{"compound": "α-cristobalite SiO2(101) surface with 4.9 single silanol groups per nm²", "system": "band of the O-H stretch of weakly hydrogen-bonded OH bonded to Si (the lower in wavenumber of 2 such; one mode per cell) at the reacting site before the step O-HfI3* + H2S → O-HfI2(SH)* + HI (earlier: HfI4 binds at O-H and loses I as HI), 1.6 nm² per periodic cell", "method": "r2SCAN+rVV10", "remark": "not checked against measurements", "IR intensity per cell with the field normal to the surface [km/mol]": 120}